Q: What does hybrid DFT (HSE06) give for a neutral La vacancy (10-fold site) in La₃Pt₂ in No. 148 (30-atom host supercell, La-rich regime) (remark: doubtful: it includes the strain energy of another functional's geometry)?
A: The formation enthalpy is 0.68 eV.

Task: estimate the PET-MAD-S 1.6 (machine-learned potential) result for a neutral B interstitial defect in WRh₇ in No. 225 (32-atom host supercell, Rh-rich regime).
Answer: formation enthalpy -0.20 eV

Q: What does hybrid DFT (HSE06) give for the (010) WAs₂ surface in No. 36 (film thickness 11.7 Å)?
A: The electronic DOS in a window of about ±0.2 eV centered on the Fermi energy is 0.235 states/eV per atom.

Q: What does DFT (r2SCAN) give for the (110) NiMoO₄ surface in No. 63 (film thickness 14.1 Å)?
A: The ionization potential is 5.30 eV.